fragmentation of an isolated Mo(CO)2(NO) molecule into Mo(CO)2⁻ and NO upon electron attachment
functional: ωB97M-V//ωB97X-D3(BJ)
remark: not checked against measurements
minimum energy thermochemically required for the reaction at 0 K: 1.36 eV

HfZrO4 in Pc, vacancy of Hf, polar orthorhombic phase, Hf and Zr in alternate (001) planes, charge -3, spin 1/2, about C1 symmetry, nucleus: Hf with 7 O at 2.04 to 2.26 Å, 3.21 Å from the atom with the most spin
functional: r2SCAN on HSE06 geometries
remark: this charge is never the stable one
site spin magnetisation (Voronoi-cell integration): -0.003 electrons